Computed values

| crystal | space group | case | theory | remark | result |
|---|---|---|---|---|---|
| MgLa₂Sn₈ | Cmmm | Ge_Sn (site 2 of 3), 1-in-24 replacement | DFT (LDA) | doubtful: it includes the strain energy of another functional's geometry | substitutional energy 0.12 eV |
| Ba₂VO₄ | P2₁/c | Cl_O (site 3 of 4), 1-in-16 replacement | B3PW91 | - | calculated occupied-unoccupied gap 2.657 eV; total spin magnetic moment of the cell 5 μ_B; highest spin magnetic moment among all atomic sites 1.669 μ_B |